{"formula": "gaseous V(OiPr)2⁺", "case": "triplet, cation of: diisopropoxovanadium", "xc": "B2GP-PLYP-D3(BJ)//ωB97X-D3(BJ)", "remark": "the singlet is spin-contaminated, so the true gap is probably about twice this", "electronic energy of the singlet relative to the triplet [eV]": 0.37}
{"formula": "gaseous Sn(OAc)⁻", "case": "triplet, rearranged, anion of: (acetato)tin", "xc": "PBE0-D3(BJ)//ωB97X-D3(BJ)", "remark": "the singlet is spin-contaminated, so the true gap is probably about twice this", "electronic energy of the singlet relative to the triplet [eV]": 0.22}
{"formula": "gaseous TiF(NH2)", "case": "name: amidofluorotitanium", "xc": "PBE0-D3(BJ)//ωB97X-D3(BJ)", "remark": "the singlet is spin-contaminated, so the true gap is probably about twice this", "electronic energy of the singlet relative to the triplet [eV]": 0.42}
{"formula": "gaseous Nb(NH2)4⁻", "case": "triplet, anion of: tetraamidoniobium", "xc": "B2GP-PLYP-D3(BJ)//ωB97X-D3(BJ)", "remark": "a ground state's spin is unsure; the ion is at best metastable", "electronic energy of the singlet relative to the triplet [eV]": -0.03}
{"formula": "gaseous Al(NH3)⁻", "case": "triplet, in loosely held pieces, anion of: amminealuminium", "xc": "PBE0-D3(BJ)//ωB97X-D3(BJ)", "remark": "the singlet is spin-contaminated, so the true gap is probably about twice this", "electronic energy of the singlet relative to the triplet [eV]": 0.14}
{"formula": "gaseous Zn(NEtMe)⁺", "case": "triplet, cation of: (ethylmethylamido)zinc", "xc": "ωB97M-V//ωB97X-D3(BJ)", "remark": "the singlet is spin-contaminated, so the true gap is probably about twice this; the ion is at best metastable", "electronic energy of the singlet relative to the triplet [eV]": 0.11}
{"formula": "gaseous SbClBr⁻", "case": "triplet, anion of: bromochloroantimony", "xc": "ωB97M-V//ωB97X-D3(BJ)", "remark": "a ground state's spin is unsure", "electronic energy of the singlet relative to the triplet [eV]": -0.05}
{"formula": "gaseous MoCp(OH)", "case": "name: (cyclopentadienyl)(hydroxo)molybdenum", "xc": "ωB97M-V//ωB97X-D3(BJ)", "remark": "the singlet is spin-contaminated, so the true gap is probably about twice this", "electronic energy of the singlet relative to the triplet [eV]": 0.22}
{"formula": "gaseous TaF(OH)⁻", "case": "triplet, anion of: fluoro(hydroxo)tantalum", "xc": "r²SCAN-D4//ωB97X-D3(BJ)", "remark": "the singlet is spin-contaminated, so the true gap is probably about twice this; a ground state's spin is unsure", "electronic energy of the singlet relative to the triplet [eV]": -0.08}
{"formula": "gaseous TaH2Cl2⁻", "case": "triplet, anion of: dichlorodihydridotantalum", "xc": "ωB97M-V//ωB97X-D3(BJ)", "remark": "the singlet is spin-contaminated, so the true gap is probably about twice this", "electronic energy of the singlet relative to the triplet [eV]": 0.27}
{"formula": "gaseous CMe⁻", "case": "triplet, anion of: methylcarbon", "xc": "r²SCAN-D4//ωB97X-D3(BJ)", "remark": "the singlet is spin-contaminated, so the true gap is probably about twice this", "electronic energy of the singlet relative to the triplet [eV]": 0.28}
{"formula": "gaseous NO⁻", "case": "triplet, anion of: nitric oxide", "xc": "r²SCAN-D4//ωB97X-D3(BJ)", "remark": "the singlet is spin-contaminated, so the true gap is probably about twice this", "electronic energy of the singlet relative to the triplet [eV]": 0.38}
{"formula": "gaseous BiPh", "case": "name: phenylbismuth", "xc": "B2GP-PLYP-D3(BJ)//ωB97X-D3(BJ)", "remark": "the singlet is spin-contaminated, so the true gap is probably about twice this", "electronic energy of the singlet relative to the triplet [eV]": 0.27}
{"formula": "gaseous Ni(OMe)⁺", "case": "triplet, cation of: methoxonickel", "xc": "r²SCAN-D4//ωB97X-D3(BJ)", "remark": "the singlet is spin-contaminated, so the true gap is probably about twice this", "electronic energy of the singlet relative to the triplet [eV]": 0.46}
{"formula": "gaseous MoO(OMe)⁻", "case": "triplet, anion of: methoxooxomolybdenum", "xc": "ωB97M-V//ωB97X-D3(BJ)", "remark": "the singlet is spin-contaminated, so the true gap is probably about twice this", "electronic energy of the singlet relative to the triplet [eV]": 0.39}
{"formula": "gaseous Ti(OiPr)⁻", "case": "triplet, anion of: isopropoxotitanium", "xc": "r²SCAN-D4//ωB97X-D3(BJ)", "remark": "the singlet is spin-contaminated, so the true gap is probably about twice this", "electronic energy of the singlet relative to the triplet [eV]": 0.38}
{"formula": "gaseous Rh(PH3)⁻", "case": "triplet, anion of: (phosphine)rhodium", "xc": "B2GP-PLYP-D3(BJ)//ωB97X-D3(BJ)", "remark": "the singlet is spin-contaminated, so the true gap is probably about twice this; a ground state's spin is unsure; more diffuse functions might bind the anion more", "electronic energy of the singlet relative to the triplet [eV]": 0.07}
{"formula": "gaseous Si(NHtBu)⁻", "case": "triplet, anion of: (tert-butylamido)silicon", "xc": "B2GP-PLYP-D3(BJ)//ωB97X-D3(BJ)", "remark": "the singlet is spin-contaminated, so the true gap may differ much; a ground state's spin is unsure; the ion is at best metastable", "electronic energy of the singlet relative to the triplet [eV]": 0.08}
{"formula": "gaseous MoCpBr2⁻", "case": "triplet, anion of: dibromo(cyclopentadienyl)molybdenum", "xc": "B2GP-PLYP-D3(BJ)//ωB97X-D3(BJ)", "remark": "the singlet is spin-contaminated, so the true gap may differ much", "electronic energy of the singlet relative to the triplet [eV]": 0.33}
{"formula": "gaseous SeO", "case": "name: selenium monoxide", "xc": "B2GP-PLYP-D3(BJ)//ωB97X-D3(BJ)", "remark": "the singlet is spin-contaminated, so the true gap is probably about twice this", "electronic energy of the singlet relative to the triplet [eV]": 0.31}
{"formula": "gaseous OsH⁻", "case": "triplet, anion of: osmium monohydride", "xc": "PBE0-D3(BJ)//ωB97X-D3(BJ)", "remark": "the singlet is spin-contaminated, so the true gap is probably about twice this; a ground state's spin is unsure", "electronic energy of the singlet relative to the triplet [eV]": 0.41}
{"formula": "gaseous Sn(acac)⁻", "case": "triplet, anion of: (acetylacetonato)tin", "xc": "ωB97M-V//ωB97X-D3(BJ)", "remark": "the singlet is spin-contaminated, so the true gap is probably about twice this; a ground state's spin is unsure", "electronic energy of the singlet relative to the triplet [eV]": 0.03}
{"formula": "gaseous TiCp(OMe)", "case": "name: (cyclopentadienyl)(methoxo)titanium", "xc": "PBE0-D3(BJ)//ωB97X-D3(BJ)", "remark": "the singlet is spin-contaminated, so the true gap is probably about twice this", "electronic energy of the singlet relative to the triplet [eV]": 0.32}
{"formula": "gaseous Ir(PMe3)⁺", "case": "triplet, cation of: (trimethylphosphine)iridium", "xc": "B2GP-PLYP-D3(BJ)//ωB97X-D3(BJ)", "remark": "the singlet is spin-contaminated, so the true gap is probably about twice this", "electronic energy of the singlet relative to the triplet [eV]": 0.26}
{"formula": "gaseous CrOBr3⁻", "case": "triplet, anion of: tribromooxochromium", "xc": "ωB97M-V//ωB97X-D3(BJ)", "remark": "the singlet is spin-contaminated, so the true gap is probably about twice this", "electronic energy of the singlet relative to the triplet [eV]": 0.51}
{"formula": "gaseous SnCp⁻", "case": "triplet, rearranged, anion of: (cyclopentadienyl)tin", "xc": "r²SCAN-D4//ωB97X-D3(BJ)", "remark": "the singlet is spin-contaminated, so the true gap is probably about twice this", "electronic energy of the singlet relative to the triplet [eV]": 0.18}
{"formula": "gaseous MoCl(CO)3⁺", "case": "triplet, cation of: tricarbonylchloromolybdenum", "xc": "ωB97M-V//ωB97X-D3(BJ)", "electronic energy of the singlet relative to the triplet [eV]": 0.22, "electronic energy of the quintet relative to the triplet [eV]": 0.28}
{"formula": "gaseous IrF5", "case": "name: iridium pentafluoride", "xc": "PBE0-D3(BJ)//ωB97X-D3(BJ)", "remark": "the singlet is spin-contaminated, so the true gap is probably about twice this", "electronic energy of the singlet relative to the triplet [eV]": 0.27}
{"formula": "gaseous PtOCl2", "case": "name: dichlorooxoplatinum", "xc": "B2GP-PLYP-D3(BJ)//ωB97X-D3(BJ)", "remark": "the singlet is spin-contaminated, so the true gap may differ much; a ground state's spin is unsure", "electronic energy of the singlet relative to the triplet [eV]": -0.18}
{"formula": "gaseous MoCp(NH2)2⁺", "case": "triplet, cation of: diamido(cyclopentadienyl)molybdenum", "xc": "PBE0-D3(BJ)//ωB97X-D3(BJ)", "remark": "a ground state's spin is unsure", "electronic energy of the singlet relative to the triplet [eV]": 0.34}
{"formula": "gaseous RuOCl3⁺", "case": "triplet, cation of: trichlorooxoruthenium", "xc": "B2GP-PLYP-D3(BJ)//ωB97X-D3(BJ)", "remark": "the singlet is spin-contaminated, so the true gap is probably about twice this", "electronic energy of the singlet relative to the triplet [eV]": 0.09}
{"formula": "gaseous TiHCl2⁻", "case": "triplet, anion of: dichlorohydridotitanium", "xc": "r²SCAN-D4//ωB97X-D3(BJ)", "remark": "the singlet is spin-contaminated, so the true gap is probably about twice this", "electronic energy of the singlet relative to the triplet [eV]": 0.24}